{"formula": "Ge vacancy near the SiO2/Si0.75Ge0.25(110) interface (Si0.75Ge0.25 strained to Si)", "case": "Si0.75Ge0.25 side of interface 1, d = 4.8 Å, NN = 1 Ge + 3 Si", "xc": "DFT-HSE06", "remark": "one site in one model; one charge is only metastable; the defect moves or rebonds away from this site; its rebonding leaves an atom further out short of a bond; not converged with the cell's size; this method missed its lab check", "(-2/-3) charge transition level above the VBM of Si0.75Ge0.25 [eV]": 1.08, "(-2/-3) charge transition level below the CBM of Si0.75Ge0.25 [eV]": -0.19, "defect level (-2/-3) above EV of a-SiO2 [eV]": 4.90, "(-2/-3) charge transition level below the CBM of amorphous SiO2 [eV]": 2.57, "(-3/-4) charge transition level above the VBM of Si0.75Ge0.25 [eV]": 1.18, "(-3/-4) charge transition level below the CBM of Si0.75Ge0.25 [eV]": -0.29}